Calculated properties

Bi2S2Se (R3m) by MACE-MPA-0+D3(BJ) (machine-learned potential) -> lowest optical phonon at the zone centre (negative if imaginary) 45.52 cm⁻¹
L12 MnNi3 (Pm-3m), -2% [001] uniaxial strain by DFT-PBEsol -> lowest optical phonon at the zone centre (negative if imaginary) 214.8 cm⁻¹